DFT results

optB88-vdW gives Sn$_{4}$Sr$_{2}$Sb$_{3}$As (space group Cm) an energy of mixing from SrSn2Sb2 and SrSn2As2 in the R-3m structure of 7.582 meV/atom.